DFT results

We ran r2SCAN + spin-orbit coupling on n-type carriers in IrBi2 (space group P21/c) (remark: The undoped crystal's own electrons and holes change the coefficient by 10 μV/K or more up to 10¹⁹ per cm³ at 300 K, up to 10²⁰ at 600 K and up to 10²⁰ at 900 K, and the second set's often at heavier doping and lower temperature too. Those values, of which some even have their sign reversed, hang on the overlap, and on giving electrons and holes the same relaxation time. HSE06 gives these bands a gap of 0.07 eV) and found that its thermopower S with 1e+18 carriers/cm³ at 900 K is -10 uV/K, its thermopower S with 1e+19 carriers/cm³ at 900 K is -16 uV/K, its thermopower S with 1e+20 carriers/cm³ at 900 K is -77 uV/K and its thermopower S with 1e+21 carriers/cm³ at 900 K is -118 uV/K.